Computed values

Task: estimate the r²SCAN result for an O atom (bonded to 2 In and 1 Ga; 3.02 Å from the defect) at interstitial H (charge +1; as a hydroxyl; nearest metals Ga at 2.6 Å, Zn at 2.7 Å, In at 2.7 Å, In at 3.0 Å and In at 3.0 Å) in non-crystalline InGaZnO4 formed by cooling at 270 kelvin per picosecond (remark: such values missed their lab check; a learned potential made the glass; includes a lasting rearrangement of the glass).
Answer: ¹⁷O quadrupolar coupling constant C_Q 6.04 MHz and EFG tensor asymmetry 0.23